* K2P2S6 (Immm, No. 71): r2SCAN+rVV10 density 2.19 g/cm³, cohesive energy 3.54 eV/atom
* MgPt2Ga (P4/mmm): the RPA on formation and cohesion (on PBEsol's orbitals) formation energy by the RPA -0.80 eV per atom